vacuum-separated Hf0.5Zr0.5O2 (110) slab containing 8 cation planes and constructed from the non-centrosymmetric orthorhombic structure (space group Pca2_1), Ps along c, interleaved Hf and Zr atomic layers, double-sided HF adsorption, 1 per side per 37 Å² cell by HSE06 on r2SCAN+rVV10 geometries (remark: not checked against measurements) → γ_surf (mean of both faces, relative to the crystal and free HF at 0 K) 0.42 J/m2, ΔE vs. bulk m-phase (P21/c) and free HF at 0 K 188.8 meV per cation, E_rel of the parent crystal (reference: bulk monoclinic P21/c) 67.1 meV per cation, average adsorption energy E_ads per HF molecule, referenced to the clean slab (negative if favourable) -2.678 eV
tetragonal WSi2 (tungsten disilicide) [I4/mmm], (001) slab, outer planes as cut: Si/Si/W/Si at depths of 0.0/1.3/2.6/3.9 Å, axes: 3.2 × 3.2 × 7.9 Å by optB88-vdW//rev-vdW-DF2 (remark: not checked against measurements) → γ_surf (at mid-range chemical potentials) 2.84 J/m2
substrate-free HfO2 film 5 cation layers thick, cut parallel to the (111) plane of the monoclinic P21/c crystal, surface cell: 1 × 2, adsorbates: none by one-shot HSE06 on r2SCAN+rVV10 orbitals and geometries (remark: not checked against measurements) → γ_surf (mean of both faces) 1.35 J/m2, energy difference E − Em (m: bulk monoclinic P21/c phase) 409.5 meV per cation
freestanding Al2O3 thin film with (001) surfaces and 6 cation layers derived from the bulk θ structure (C2/m), 2×1 slab with H2O adsorbed on both sides, 2 per 34 Å² on each, indexed to a 11.8 × 2.9 × 5.6 Å cell by PBEsol on r2SCAN+rVV10 geometries (remark: the same calculation in r2SCAN+rVV10 missed its lab check) → γ_surf (mean of both faces, relative to the crystal and free H2O at 0 K) -0.25 J/m2, average adsorption energy E_ads per H2O molecule, referenced to the clean slab (negative if favourable) -2.775 eV
a free-standing (10-10) film of 5 cation layers cut from wurtzite (P63mc) ZnO, bare by r2SCAN+rVV10 (remark: not checked against measurements) → γ_surf (mean of both faces) 1.29 J/m2, energy relative to bulk wurtzite (P63mc) 271.0 meV per cation, magnitude of the vacuum-level offset between the two faces 0.01 eV
orthorhombic TiSi (titanium monosilicide) [Pnma], (011) slab, outer planes as cut: Si2/Si2/Ti2/Ti2 at depths of 0.0/0.6/1.4/2.1 Å, axes: 6.5 × 3.6 × 5.0 Å by r2SCAN+rVV10//rev-vdW-DF2 (remark: not checked against measurements) → γ_surf (at mid-range chemical potentials) 2.43 J/m2
free-standing (11-20) film of 5 cation layers cut from hexagonal (P-3m1) La2O3, hkl relative to a 3.9 Å × 3.9 Å × 6.1 Å cell, unpassivated by r2SCAN on r2SCAN+rVV10 geometries (remark: not checked against measurements) → γ_surf (mean of both faces) 1.13 J/m2, energy relative to the bulk hexagonal (P-3m1) phase 582.0 meV per cation, magnitude of the vacuum-level offset between the two faces 0.00 eV
antipolar Pbca ZrO2 (001) slab in vacuum (6 cation layers), hkl in the 10.1 × 5.3 × 5.1 Å cell setting, 5 H2O/53 Å² adsorbed on each face by r2SCAN on r2SCAN+rVV10 geometries (remark: the same calculation in r2SCAN+rVV10 missed its lab check) → γ_surf (mean of both faces, relative to the crystal and free H2O at 0 K) -0.39 J/m2, average adsorption energy E_ads per H2O molecule, referenced to the clean slab (negative if favourable) -1.436 eV
a free-standing (10-10) film of 5 cation layers cut from wurtzite (P63mc) GaN, bare by PBEsol on r2SCAN+rVV10 geometries (remark: not checked against measurements) → γ_surf (mean of both faces) 1.77 J/m2, energy relative to bulk wurtzite (P63mc) 365.2 meV per cation, magnitude of the vacuum-level offset between the two faces 0.00 eV
isolated TiO2(112) slab of 6 cation layers cleaved from bulk anatase (I41/amd), under +2% biaxial strain, clean surfaces by PBEsol on r2SCAN+rVV10 geometries (remark: not checked against measurements) → γ_surf (mean of both faces, relative to the equally strained crystal) 0.81 J/m2, magnitude of the vacuum-level offset between the two faces 0.00 eV
tetragonal Pt2Si (diplatinum silicide) [I4/mmm], (001) slab, outer planes as cut: Si/Pt2/Si/Pt2 at depths of 0.0/1.5/3.0/4.5 Å, axes: 4.0 × 4.0 × 6.0 Å by RPBE//rev-vdW-DF2 (remark: not checked against measurements) → γ_surf (at mid-range chemical potentials) 1.47 J/m2
freestanding GeO2 thin film with (001) surfaces and 3 cation layers derived from the orthorhombic α-PbO2-type structure (Pbcn), hkl relative to a 4.3 Å × 5.3 Å × 4.8 Å cell, unpassivated by PBEsol on r2SCAN+rVV10 geometries (remark: not checked against measurements; it may have no barrier to the lower form; only metastable) → γ_surf (mean of both faces) 1.47 J/m2, formation energy from the bulk rutile polymorph (P42/mnm) 797.2 meV per cation, magnitude of the vacuum-level offset between the two faces 0.00 eV
freestanding (110) film of cubic-phase CeO2 (fluorite, space group Fm-3m) with a thickness of 8 cation layers, 2 HF(ads) per side per cell, cell area 42 Å² by r2SCAN+rVV10 (remark: not checked against measurements) → γ_surf (mean of both faces, relative to the crystal and free HF at 0 K) 0.11 J/m2, energy relative to the bulk cubic (fluorite, Fm-3m) phase and free HF at 0 K 35.9 meV per cation, average adsorption energy E_ads per HF molecule, referenced to the clean slab (negative if favourable) -1.721 eV
NiAl [Pm-3m], (3 2 -1) surface, unreconstructed, vicinal to (110) by GGA-PBEsol (remark: not checked against measurements) → γ_surf 2.09 J/m2
orthorhombic Rh2Si [Pnma], (101) slab, outer planes as cut: Rh/Si/Rh/Rh at depths of 0.0/0.4/0.6/0.8 Å, axes: 5.5 × 3.9 × 7.4 Å by RPBE//rev-vdW-DF2 (remark: not checked against measurements) → γ_surf 1.97 J/m2
freestanding (100)-oriented film of rocksalt MgO (Fm-3m, 8 cation layers thick), 2×2 cell, with 2 × (O replaced by 2 F) on each face per 35 Å² cell by PBEsol on r2SCAN+rVV10 geometries (remark: not checked against measurements) → γ_surf (mean of both faces, relative to the crystal and free HF and H2O at 0 K) -0.43 J/m2, energy relative to the bulk rock salt (Fm-3m) phase and free HF and H2O at 0 K -58.9 meV per cation, reaction energy relative to the bare film per O replaced by 2 F, consuming HF and releasing H2O (negative if favorable) -1.566 eV, magnitude of the vacuum-level offset between the two faces 0.01 eV
CoSi2, (375) surface, fluorite structure, unreconstructed, terrace ending in a whole Si-Co-Si layer, vicinal to (111), third lowest-energy edge termination in PBEsol at midway chemical potentials, whose least coordinated atom is Co with 4 neighbours, with 1 fewer Si atom per period than the crystal and its terraces would have by LDA on rescaled PBEsol geometries (remark: not checked against measurements) → γ_surf (chemical potentials midway between the pure elements' limits) 2.32 J/m2